Computed values

AgMg<sub>2</sub>AlSe<sub>4</sub> (102) surface [I-42m, #121] | r²SCAN+rVV10 | VBM depth below vacuum: 5.81 eV